Calculated properties

| compound | symmetry | case | theory | remark | result |
|---|---|---|---|---|---|
| (112̄0) Pd₅Ir surface | P6̄m2, No. 187 | 8.2 Å film | vdW-DF3-opt2 | - | average DOS within approximately ±0.2 eV of the Fermi level 1.999 states/eV per atom |
| (101̄1) CrTl₂F₆ surface | P3̄m1, No. 164 | 10.4 Å film | PBEsol | - | average DOS within approximately ±0.2 eV of the Fermi level 0.797 states/eV per atom; spin polarization near EF 100 %; maximum local spin moment 1.817 μB |
| Ca₃Sr₂Ba₂ | P1̄, No. 2 | - | HSE06 | - | average DOS within approximately ±0.2 eV of the Fermi level 1.054 states/eV per atom |
| (112̄0) Ni₂SrGe surface | R3̄m, No. 166 | 8.2 Å film | OFR2 | - | average DOS within approximately ±0.2 eV of the Fermi level 0.789 states/eV per atom |
| Ti2MoAl | - | (110) film, about 14 Å thick, with Ta for the outermost Ti | r²SCAN | - | average DOS within approximately ±0.2 eV of the Fermi level 0.616 states/eV per atom |
| (001) Ti₆CN₂ surface | P4₂/mnm, No. 136 | 4.6 Å film | PBEsol | - | average DOS within approximately ±0.2 eV of the Fermi level 1.098 states/eV per atom |
| (100) MnCoCaGe₂ surface | I4̄m2, No. 119 | 5.9 Å film | LDA | - | average DOS within approximately ±0.2 eV of the Fermi level 0.739 states/eV per atom; maximum local spin moment 2.820 μB |
| Mo₅W₄ | I4/mmm, No. 139 | - | PBEsol | - | average DOS within approximately ±0.2 eV of the Fermi level 0.543 states/eV per atom |
| Sc3AsS2 | P-3m1 | (10-10) surface, 9.6 Å film | r2SCAN+SOC | - | average DOS within approximately ±0.2 eV of the Fermi level 0.499 states/eV per atom |
| (110) Al₄Ag₂La₃ surface | C2/m, No. 12 | 8.5 Å film | PBEsol | - | average DOS within approximately ±0.2 eV of the Fermi level 0.814 states/eV per atom |
| IrCo2NiGa4 | R-3m | (10-10) surface, 3.6 Å film | PBEsol | - | average DOS within approximately ±0.2 eV of the Fermi level 0.855 states/eV per atom; spin polarization near EF -50.84 %; maximum local spin moment 1.262 μB |
| (100) Al₅Ni₂Zr surface | I4/mmm, No. 139 | 4.0 Å film | r2SCAN+SOC | - | average DOS within approximately ±0.2 eV of the Fermi level 0.792 states/eV per atom |
| (100) In₃Zr surface | I4/mmm, No. 139 | 4.2 Å film | HSE06 | - | average DOS within approximately ±0.2 eV of the Fermi level 0.581 states/eV per atom |
| (001) Mo₂Nb surface | I4/mmm, No. 139 | 4.8 Å film | optPBE-vdW | - | average DOS within approximately ±0.2 eV of the Fermi level 2.070 states/eV per atom |
| (112̄0) Ni₃GeSi surface | P6̄m2, No. 187 | 11.4 Å film | r²SCAN | - | average DOS within approximately ±0.2 eV of the Fermi level 0.511 states/eV per atom |
| (100) AgRuSrP surface | P4/nmm, No. 129 | 4.0 Å film | PBEsol | - | average DOS within approximately ±0.2 eV of the Fermi level 0.602 states/eV per atom |
| (112̄0) InCuSc surface | P6₃/mmc, No. 194 | 4.5 Å film | HSE06 | - | average DOS within approximately ±0.2 eV of the Fermi level 0.621 states/eV per atom |
| Mg3Ga | R-3m | (0001) surface, 9.9 Å film | HSE06 | doubtful: the k-mesh, or the interpolation on it, may be too coarse | average DOS within approximately ±0.2 eV of the Fermi level 0.427 states/eV per atom |
| NiNbP2 | P63/mmc | - | vdW-DF2 | - | average DOS within approximately ±0.2 eV of the Fermi level 0.426 states/eV per atom |
| Al₃RuNb₂ | - | thin (101̄0)-oriented layer, about 13 Å thick (on the ordered crystal's own axes), with Si for the outermost Al | HSE06 | - | average DOS within approximately ±0.2 eV of the Fermi level 0.454 states/eV per atom |
| (001) Al₅S₈ surface | F4̄3m, No. 216 | 9.8 Å film | r²SCAN | - | average DOS within approximately ±0.2 eV of the Fermi level 0.265 states/eV per atom |
| (110) AlZnAgSc surface | F4̄3m, No. 216 | 4.5 Å film | PBEsol | - | average DOS within approximately ±0.2 eV of the Fermi level 0.986 states/eV per atom |
| Ag4TeSe5 | I4/m | (110) surface, 12.3 Å film | rMS-RPBEl | - | average DOS within approximately ±0.2 eV of the Fermi level 0.487 states/eV per atom |
| ZrTiNb2N4 | P3m1 | (11-20) surface, 7.5 Å film | r²SCAN | - | average DOS within approximately ±0.2 eV of the Fermi level 0.525 states/eV per atom |